SCAN gives ordered Ta0.5Nb0.5As0.25P1.75 [P1] (remark: doubtful: it includes the strain energy of another functional's geometry) a formation energy from the elements of -0.7 eV per atom.
PET-OMat-S (machine-learned potential) predicts that Cd2 Mg1 S1 Se2 [Immm] has a G_VRH of 33.46 GPa, a Young's modulus (Voigt–Reuss–Hill average) of 85.38 GPa, a Hill-averaged Poisson ratio of 0.276, a longitudinal sound velocity vl (polycrystalline) of 4.415 km/s, a transverse wave speed cT in a polycrystalline solid of 2.457 km/s and a Debye temperature from elastic constants of 291.0 K.
r2SCAN+rVV10 predicts that a two-dimensional structure of S2 Sn1 Zn1 [P63mc] (2 layers) (remark: doubtful) has a workfunction of 3.3 eV.
SevenNet-0 (machine-learned potential) gives Al1 C2 Nb4 P1 [P-6m2] (remark: without LO-TO splitting) a highest Γ-point phonon frequency of 552 cm-1.
r2SCAN-L gives substitutional W on the Ti site (8-fold site) in hexagonal pentatitanium trisilicide (1 in 20) (remark: doubtful: it includes the strain energy of another functional's geometry) a substitution energy E_sub of 0.6 eV.
r2SCAN+SOC predicts that Ag1 Ni2 Ti2 [P4/mbm] has a DOS near EF (about ±0.4 eV) of 0.747 states/eV per atom.
hybrid DFT (HSE06) gives the (010) surface of CoPt2Ni3 [Cm] (6.6 Å film) a calculated bandgap energy of 0.0 eV.
DFT (r2SCAN) gives a (10-10) slab of F6 Ni1 Pb1 [R-3] (6.0 Å film) a largest on-site spin moment of 1.745 Bohr magnetons.